(11-20)-oriented SrMg₅P₄ surface (P-3m1), 4.2 Å thick by GGA-PBEsol → electron affinity 3.06 eV
(11-20)-oriented Na₄AgI₅ surface (R-3m), 8.9 Å thick by HSE → electron affinity 2.35 eV
Sb2SeTe2 (P-1), sheet, 2 layers by HSE06+D3 → electron affinity 4.37 eV
WMoS4 (Pc), sheet, 1 layer by LDA → electron affinity 4.25 eV
(100)-oriented In₃Ga₂As₅ surface (C2), 9.4 Å thick by LDA (remark: doubtful: the cells may differ in a second way, such as a distortion that only some of them made, so their differences needn't come from the stated change) → electron affinity 4.29 eV
(100)-oriented CdHg₂ZnS₄ surface (I-42m), 5.7 Å thick by HSE → electron affinity 4.71 eV
(001)-oriented thallium(I) carbonate surface (C2/m), 6.4 Å thick by TM → electron affinity 2.43 eV
(100)-oriented Rb₂CuAuCl₂Br₄ surface (I4/mmm), 7.4 Å thick by HISS → electron affinity 5.17 eV
(010)-oriented Pb₄SnSe₄Te surface (Cm), 4.3 Å thick by HSE → electron affinity 3.12 eV
(100)-oriented SrTeF₆ surface (C2/m), 8.9 Å thick by HSE → electron affinity 1.94 eV
RbScO2 (I-42d), (110) surface, 8.4 Å film by GGA-PBEsol → electron affinity 1.53 eV
HfZr₂Se₂Te₄ (Cm), 2D sheet, 1 ML by HSE03 → electron affinity 4.84 eV